1. Ho2Ni12As7 (P-6), (10-10) face, no spin: r2SCAN specific surface energy 1.08 J m-2
2. ordered Hf0.4Zr0.2Ti0.4OsIrAl (I-4m2), (118) face: r2SCAN (remark: may be polar) specific surface energy 2.82 J m-2
3. SnTa2TeO10 (P1): r2SCAN magnetic moment per atom 0.00 Bohr magnetons per atom
4. IrSiS (P21/c): r2SCANh magnetic moment per atom 0.00 Bohr magnetons per atom
5. Cu16Zn8Sn8OTe7Se24 (Cm): HSEsol density 5.85 g cm⁻³, formation energy ΔEcp relative to the most competing phases 45 meV per atom
6. YPt2Al (P63/mmc), (0001) face: r2SCAN specific surface energy 1.54 J m-2
7. Cu5SiAsS7 (P21): HSE06 computed band gap 1.46 eV
8. Hf2Zr4Ru5Pt2 (I4/mmm): r2SCAN formation energy ΔEcp relative to the most competing phases 37 meV per atom, total density of states (TDOS) at EF 0.27 per eV per atom
9. NiIr7 (Fm-3m): r2SCAN bulk modulus B 351 GPa
10. ScZr2Ni2 (R-3), (2-1-16) face, no spin: r2SCAN electron work function 3.64 eV
11. Cu2WTe4 (I-43m): r2SCAN E_form -0.05 eV per atom
12. Fe5Ge3B (P63/mcm): r2SCAN magnetic moment per atom 0.92 Bohr magnetons per atom
13. KLiO (P4/nmm): r2SCAN bulk modulus B 44 GPa
14. LuCuThS4 (P4122), (110) face: r2SCAN specific surface energy 0.54 J m-2
15. NiSi (Pmmn): r2SCAN average energy of a set of vacancies 0.88 eV
16. TiCuAg2 (Pmmn): r2SCAN computed band gap 0.00 eV